{"compound": "Fr2Tl3Cl5", "space_group": "C2/m", "method": "r²SCAN+rVV10", "ΔE(VB1–VB2) [eV]": 0.20}
{"compound": "AgLa₅Se₈", "space_group": "#82", "method": "r²SCAN+rVV10", "ΔE(VB1–VB2) [eV]": 0.33}
{"compound": "MgK₄Cl₆", "space_group": "#167", "method": "r²SCAN+rVV10", "ΔE(VB1–VB2) [eV]": 0.00}
{"compound": "KSnP", "space_group": "P63mc", "method": "r²SCAN+rVV10", "ΔE(VB1–VB2) [eV]": 0.75}
{"compound": "AgMoSbO6", "space_group": "P-31c", "method": "r2SCAN", "ΔE(VB1–VB2) [eV]": 0.18}
{"compound": "CuRbH₂F₈", "space_group": "#12", "method": "r2SCAN", "ΔE(VB1–VB2) [eV]": 0.04}
{"compound": "RhCuS₂", "space_group": "#160", "method": "r2SCAN", "ΔE(VB1–VB2) [eV]": 0.52}
{"compound": "RbTl2TaSe4", "space_group": "I-42m", "method": "r²SCAN+rVV10", "ΔE(VB1–VB2) [eV]": 0.30}
{"compound": "La2GeO4Se", "space_group": "Pbcm", "method": "r2SCAN", "ΔE(VB1–VB2) [eV]": 0.00}
{"compound": "BaCe2ZnP4", "space_group": "Cmcm", "method": "r²SCAN+rVV10", "ΔE(VB1–VB2) [eV]": 0.00}
{"compound": "AcLiPH", "space_group": "#129", "method": "r2SCAN", "ΔE(VB1–VB2) [eV]": 0.00}
{"compound": "SrGa₂O₇B₂", "space_group": "#155", "method": "r2SCAN", "ΔE(VB1–VB2) [eV]": 0.00}